We ran LDA on r2SCAN+rVV10 geometries on a vacuum-separated Hf0.5Zr0.5O2 (001) slab containing 6 cation planes and constructed from the non-centrosymmetric orthorhombic structure (space group Pca2_1) (polar axis c, Hf and Zr in alternating planes, 1×2 cell, with 2 OH⁻ on the positive face and 2 H⁺ on the negative face, doped with 1 Ba for Hf and 1 O vacancy per 53 Å² cell, dopants in the outermost cation layer at the positive face) (remark: not checked against measurements; includes a lasting rearrangement of the host; sensitive to the arrangement of H) and found that its change in the vacuum level difference across the slab relative to the undoped slab (positively polarised face minus negatively polarised face) is 0.19 eV.
We ran G0W0@ωB97X-D3(BJ)//ωB97X-D3(BJ) on gaseous CO(OH)2 (name: carbonic acid) and found that its negative of the energy of occupied level 7 relative to vacuum, counted from the highest, degenerate levels grouped is 17.8 eV and its negative of the energy of occupied level 8 relative to vacuum, counted from the highest, degenerate levels grouped is 19.0 eV.
We ran optB88-vdW//rev-vdW-DF2 on the reaction SiH3Cl* → SiH2Cl* + H* on Si-terminated tetragonal MoSi2(112) precovered with 2.4 (CH3)3CN per nm² (1.65 nm² cell) (remark: the same calculation in rev-vdW-DF2 missed its lab check on clean surfaces' barriers) and found that its forward activation barrier from the adsorbed reactant is 0.65 eV, its reverse activation barrier from the separately adsorbed products is 1.45 eV and its energy of the activated complex relative to the reactant in the gas phase is 0.20 eV.
We ran r2SCAN meta-GGA on vacancy-mediated zirconium diffusion in tetragonal Ru2Al3 [I4/mmm] (replacing aluminum, with an aluminum-site vacancy as its partner) and found that its Bader charge of Zr in the lowest-energy configuration is 1.58 e, its m_Zr, lowest-energy state is 0 μB, its ground-state relaxation volume is 2.6 Å3, its closest Zr-Ru contact in the lowest-energy structure is 2.65 Å and its closest Zr-Al contact in the lowest-energy structure is 2.94 Å.
We ran HISS on a tantalum interstitial (Ta(i)) in GaAs (gallium monoarsenide) (N↑ − N↓ equivalent to 2 μB at q = +1 and 1 μB at q = 0) (remark: such values missed their lab check) and found that its relaxation energy in charge state +1, from the equilibrium geometry of charge state 0 is 0.22 eV, its S (q = +1, from the q = 0 geometry) is 19, its effective mode energy in charge state +1, one-dimensional +1/0 configuration coordinate is 11 meV, its relaxation energy in charge state 0, from the equilibrium geometry of charge state +1 is 0.21 eV, its S (q = 0, from the q = +1 geometry) is 16 and its effective mode energy in charge state 0, one-dimensional +1/0 configuration coordinate is 12 meV.
When F on O's site next to La on Hf's site in HfSiO4 [I41/amd] (in its lowest form at each charge) is calculated with HSE06 hybrid DFT (remark: the supercell may bias an open shell's anisotropy; not checked against measurements), the change in defect formation energy at -1.5% volumetric strain under hydrostatic deformation, charge state +1, Fermi level at the VBM is 400 meV, the change in defect formation energy at +1.5% volumetric strain under hydrostatic deformation, charge state +1, Fermi level at the VBM is -393 meV, the ΔE_form (-2% biaxial strain, (001) plane, q = +1, EF at VBM) is 601 meV, the ΔE_form (+2% biaxial strain, (001) plane, q = +1, EF at VBM) is -528 meV, the strain-induced shift in formation energy for the lowest-energy defect orientation, uniaxial stress along [100], -1% strain, q = +1, EF = E_VBM is 111 meV and the strain-induced shift in formation energy for the lowest-energy defect orientation, uniaxial stress along [100], +1% strain, q = +1, EF = E_VBM is -161 meV.
We ran ωB97M-V//ωB97X-D3(BJ) on gas-phase abstraction from MoBr4 by SiCl3 to form MoBr3 and SiBrCl3 (remark: this method missed its lab check on transition metals' reaction enthalpies) and found that its ΔrH(298 K) is -126.6 kJ/mol, its reaction Gibbs energy ΔrG at 100 °C and 1 bar is -127.8 kJ/mol, its reaction Gibbs energy ΔrG at 200 °C and 1 bar is -128.7 kJ/mol, its reaction Gibbs energy ΔrG at 300 °C and 1 bar is -129.6 kJ/mol and its reaction Gibbs energy ΔrG at 400 °C and 1 bar is -130.5 kJ/mol.
We ran r2SCAN+rVV10 on the reaction Zn-O + NH3 → Zn-NH2 + H-O of one molecule with one Zn-O bond in amorphous ZnSnO3 (at one 1.91 Å bond picked as typical, with the attacked Zn bonded to 4 O, and the leaving O to 2 Zn and 1 Sn at angles of 103° and 117° to the bond) (remark: this method missed its lab check on reaction energies; a learned potential made the glass; other bonds change too; the search is unsure in glasses with a metal; includes a lasting rearrangement of the glass) and found that its product-state energy with the free molecule plus empty glass as the zero of energy (negative = more stable) is 1.03 eV.
When the reaction Ti(NMe2)4 → Ti(NMe2)3* + NMe2* (dissociative adsorption) on bare Pt(111) surface (1.07 nm² supercell) is calculated with rev-vdW-DF2//r2SCAN+rVV10 (remark: r2SCAN+rVV10 missed its lab check on barriers; a higher saddle may lie on the way; its electronic state is in doubt; other bonds change too; the saddle covers only a later part of the step; the saddle covers only part of the step), the backward reaction barrier is 0.14 eV.
When the reaction Ir(hfac)(CO)2* → Ir(hfac)(CO)* + CO* on Ir(211) precovered with 5.5 H per nm² (1.82 nm² cell, hfac: hexafluoroacetylacetonate) is calculated with harmonic transition-state theory on optB88-vdW//rev-vdW-DF2 (remark: the same calculation in rev-vdW-DF2 missed its lab check on clean surfaces' barriers; may be too fast, as any rise to the separated fragments isn't counted), the log10 k_fwd (s⁻¹) at 200 °C is 12.5, the log10 k_fwd (s⁻¹) at 300 °C is 12.5, the log10 k_fwd (s⁻¹) at 400 °C is 12.6 and the log10 of the reactive sticking coefficient at 300 °C, neglecting site blocking by the layer is 0.0.
We ran r2SCAN meta-GGA on Sn_Ga-F complex near the a-Al2O3/a-InGaZnO4 interface (0.6 Å into the a-InGaZnO4 from interface 1) (remark: one site in one model; the passivant doesn't stay bonded at the defect; its depth differs with its charge; not checked against measurements) and found that its defect passivation energy, F2 molecule reference, mid-gap Fermi level of amorphous InGaZnO4 (negative = energy released) is -2.70 eV and its reaction energy for passivating the defect with HF and liberating 1/2 H2, Fermi level at the middle of the amorphous InGaZnO4 band gap (exothermic negative) is 0.12 eV.
We ran ωB97X-D3(BJ) on the prereactive complex in the gas-phase abstraction reaction of Pt(CH3)2(CO)2 with NH2 forming Pt(CH2)(CH3)(CO)2 and NH3 (doublet spin state) and found that its molar entropy at 298 K and 1 bar referenced to the isolated reactants is -92.4 J/(mol K), its Hirshfeld charge of the first reactant fragment is 0.01 e and its α minus β electron population on the first reactant's atoms is 0.02.
When one CO2 molecule in amorphous phase of GeSe2 (at the saddle point of the hop through one cell's limiting aperture, centered 2.13 Å from the closest atom of the undeformed glass, nearest contact O–Se 2.97 Å) is calculated with r2SCAN+rVV10 (remark: a learned potential made the glass), the total Bader charge of the molecule is -0.08 e, the internuclear distance of the longest bond in the molecule is 1.170 Å, the largest shift in position of a host atom is 1.21 Å and the distortion energy of the glass matrix is 0.48 eV.
When Ti-doped Ge (Fd-3m, 3.4×10²⁰ cm⁻³, 0.781 at.% substitutional Ti) (periodic charge-neutral doping, pristine r2SCAN lattice constants, SOC not included, using the L-valley conduction band edge) is calculated with LAK on r2SCAN geometries (remark: not checked against measurements), the ΔE of the lowest split CBM level (doped minus undoped) is 0.015 eV, the spectral weight of the lowest level of the split conduction band edge is 83 %, the conduction band edge shift ΔEc on doping (second-lowest split level) is 0.138 eV and the spectral weight of the second-lowest CBM-derived level is 11 %.
We ran LAK on r2SCAN geometries on an O atom (bonded to 3 In; 2.63 Å from the defect) at an O vacancy holding one H (charge -1; as H on metal; the missing O was bonded to 1 In, 1 Ga and 1 Zn; nearest metals Ga at 1.5 Å, In at 1.8 Å, Zn at 2.1 Å, In at 3.6 Å and In at 3.6 Å) in a-In–Ga–Zn–O with cation ratio In:Ga:Zn = 2:1:1 (remark: such values missed their lab check; a learned potential made the glass; it may ionize in a larger cell; metals trap two of the electrons, and in HSE06 such forms are almost never as stable as charge +1) and found that its ¹⁷O C_Q is 3.49 MHz.
When an O atom (bonded to 2 Ga and 1 Zn; 2.45 Å from the defect) at interstitial H (charge -1; as a hydroxyl; nearest metals Ga at 2.3 Å, Ga at 2.3 Å, Zn at 2.8 Å, Zn at 3.0 Å and In at 3.0 Å) in a-In–Ga–Zn–O with cation ratio In:Ga:Zn = 1:2:1 is calculated with HSE06 on r2SCAN geometries (remark: such values missed their lab check; a learned potential made the glass; metals trap two of the electrons, and in HSE06 such forms are almost never as stable as charge +1; includes a lasting rearrangement of the glass), the ¹⁷O C_Q is 4.62 MHz.
When the zinc-fluorine pair (Zn(Al)–F(O)) in alpha-aluminium oxide [R-3c] (lowest-energy configuration for each charge state) is calculated with HSEsol (remark: not checked against measurements), the relaxation volume in charge state -2 with the Fermi level at the valence band maximum is 11.2 Å3, the defect relaxation volume in charge state -2 at EF = E_CBM is -4.6 Å3, the dE_f/dε_∥ ((001) biaxial strain, tension positive, charge state -2, EF = E_VBM) is -495 meV/%, the strain sensitivity of the defect formation energy under [100] uniaxial tensile stress, signed minimum over orientations (q = -2, Fermi level at VBM) is -211 meV/% and the max. dE_f/dε over orientations (uniaxial stress ∥ [100], tensile ε > 0, q = -2, EF = E_VBM) is -152 meV/%.
We ran PBEsol on HSE06 geometries on Ti on Hf's site in HfO2 [Pca21] (charge +2, spin 1, about C1 symmetry, nucleus: O with 1 Ti at 1.91 Å and 2 Hf at 2.23 to 2.54 Å, 2.78 Å from the atom with the most spin) (remark: a lower, rearranged state exists; the electron may be partly the host's own) and found that its a_iso(¹⁷O) is -15.7 MHz, its axial component of the ¹⁷O hyperfine tensor, (A∥ − A_iso)/2 is -32.0 MHz, its quadrupolar coupling constant χ of oxygen-17 is -5.81 MHz and its ∫(ρ↑ − ρ↓) dV over the atom's Voronoi cell is 0.426 electrons.
We ran r2SCAN on HSE06 geometries on the zirconium-oxygen pair (Zr(Al)–O(N)) in AlN (aluminium nitride) (charge +1, spin 1/2, about Cs symmetry, nucleus: Al with 4 N at 1.86 to 1.93 Å, 2.95 Å from the atom with the most spin, mean of 2 alike) (remark: the isotropic part lacks core polarization) and found that its a_iso(²⁷Al) is 7.04 MHz and its ²⁷Al dipolar hyperfine coupling b (A∥ = a_iso + 2b) is -0.42 MHz.
When the gas-phase dissociative ionization e⁻ + PMe2(NEtMe) → PMe2⁺ + NEtMe + 2 e⁻ is calculated with ωB97M-V//ωB97X-D3(BJ) (remark: not checked against measurements), the thermodynamic threshold (T = 0 K) is 10.73 eV.
When the iron-calcium pair (Fe(Ga)–Ca(Ga)) in GaN (gallium mononitride) (charge +1, spin 5/2, about Cs symmetry, nucleus: Ga with 4 N at 1.93 to 1.96 Å, 3.21 Å from the atom with the most spin, mean of 2 alike) is calculated with PBEsol on HSE06 geometries (remark: the ground state is unsure; not a gapped ground state in this method), the CQ(⁶⁹Ga) is 7.89 MHz and the ∫(ρ↑ − ρ↓) dV over the atom's Voronoi cell is 0.016 electrons.
We ran ωB97M-V/SMD//B3LYP-D4 on Ge(SiH3)3-H + H2O2 + NH3 in water, oxidation at the Ge-H bond (cluster model of SiGe) (3 additional explicit water molecules, 1 M preassociated etchant, single-step oxidation) (remark: this method missed its lab check) and found that its electronic energy ΔE of the prereaction complex referenced to the free reactants is -25.7 kJ/mol and its ΔEel(separated reactants → product complex) is -378.0 kJ/mol.
When the second transition state in the aqueous cleavage of the Si-O bond of SiF-O at a bridgehead of the cage Si(OSiH2O)3SiH (a cluster model of SiO2) by F⁻ (3 further explicit waters, etchant at 1 mol/L, associative path; at this point: Si-O breaks) is calculated with ωB97M-V/SMD//B3LYP-D4, the Wiberg bond index (WBI) for the Si-O bond to the departing group is 0.22, the intrinsic atomic orbital partial charge on the central silicon atom is 2.00 e and the IAO-derived partial atomic charge on the O being displaced is -1.04 e.
When interstitial zinc diffusion in hexagonal Ti2AlN [P63/mmc] is calculated with r2SCAN meta-GGA, the transition-state zinc magnetic moment is 0 μB, the saddle-point relaxation volume is 11.2 Å3, the shortest Zn–Al separation in the transition-state geometry is 2.22 Å and the shortest Zn–Ti separation in the transition-state geometry is 2.54 Å.
We ran r2SCAN with half a core hole on an O atom (neighbours Zn at 1.87 Å (which has 3 O), Zn at 1.96 Å (4 O), Zn at 1.97 Å (5 O), In at 2.26 Å (5 O); 2.96 Å from the defect) at an O vacancy (charge +2; the missing O was bonded to 1 Ga and 2 Zn; nearest metals Zn at 2.4 Å, Zn at 2.5 Å, Ga at 3.0 Å, Zn at 3.1 Å and Ga at 3.3 Å) in amorphous In-Ga-Zn oxide (In:Ga:Zn = 1:1:2) (remark: such values missed their lab check; a learned potential made the glass) and found that its O K-edge absorption onset shift relative to the same atom without the defect is -0.54 eV and its change in oxygen K-edge X-ray absorption centroid energy from that of the same atom without the defect is 0.06 eV.
When the adsorbed product of the step O-H* + Ti(OiPr)4 → O-Ti(OiPr)3* + iPrOH on hydroxylated wurtzite ZnO(10-10), with 3.0 terminal OH, 3.0 bridging OH and 3.0 H2O per nm² (coverage 0.75 per nm²) is calculated with r2SCAN on r2SCAN+rVV10 geometries (remark: the product may have lower forms), the vacuum-level shift upon adsorption (vs. the adsorbate-free surface) is -0.10 eV.
We ran HSE06 hybrid DFT on the germanium vacancy (V(Ge)) in rutile germanium oxide [P42/mnm] (N↑ − N↓ equivalent to 2 μB at q = 0 and 1 μB at q = -1) (remark: the same atoms are lower as another defect) and found that its ΔQ (0/-1) is 2.24 amu^½ Å and its maximum atomic displacement between charge states 0 and -1 is 0.16 Å.
When the protolytic elimination of HI from MoI4 + HCOOH to form Mo(HCOO)I3 in the gas phase is calculated with transition-state theory with Eckart tunneling on ωB97M-V//ωB97X-D3(BJ) (remark: this method missed its lab check on rates), the log10 of the fraction of collisions leading to reaction at 100 °C (high-pressure limit) is -9.2, the log10 of the fraction of collisions leading to reaction at 200 °C (high-pressure limit) is -8.2, the log10 of the fraction of collisions leading to reaction at 300 °C (high-pressure limit) is -7.5 and the log10 of the fraction of collisions leading to reaction at 400 °C (high-pressure limit) is -7.0.
We ran ωB97M-V/SMD//B3LYP-D4 on the aqueous Si-Si bond oxidation reaction Si(SiH3)F2-SiH3 + H2O2 (cluster model of silicon) (multistep oxidation, 1 extra explicit water, 1 M etchant) (remark: this method missed its lab check; a structure keeps a stray imaginary mode) and found that its TS3 Gibbs energy relative to the separated reactants at 25 °C (Si-O formation, Si-Si rupture, O-O rupture, H transfer) is 75.3 kJ/mol.
We ran DD-PBE0 on r2SCAN geometries on an Mo atom inserted into amorphous TeO2 (midgap Fermi level) (remark: not checked against measurements; a learned potential made the glass; no lower charge was tried) and found that its stable charge state q is 0.00 e.
We ran r2SCAN+rVV10 on rescaled rev-vdW-DF2 geometries on inward diffusion of O at the ferromagnetic Co(0001) surface (initial state: most stable subsurface site down to 2.15 Å, final state: most stable site 2.15–4.3 Å deep, moving atom: the most weakly adsorbed of 2 O per cell (4.2 nm⁻²), others remain adsorbed) (remark: not checked against measurements; a lower route may have been missed) and found that its overall barrier height excluding zero-point energy is 1.33 eV.
When B on C's site next to Cl on C's site in 4H-SiC [P63mc] (4H polytype, charge +1, spin 1/2, on the hexagonal site of C and the quasi-cubic site of C, about Cs symmetry, nucleus: Si with 3 C at 1.83 to 1.84 Å, 1 Cl at 2.49 Å and 3 Si at 2.61 to 2.62 Å, with the most spin) is calculated with HSE06 hybrid DFT (remark: the isotropic part lacks core polarization), the A_iso(²⁹Si) is -165 MHz and the anisotropic ²⁹Si hyperfine constant b (A∥ = a + 2b) is -48.2 MHz.